Computed values

According to SCAN+rVV10, Mg2SnGeAs4 [I-4] has an electron effective mass m* of 0.09 mₑ.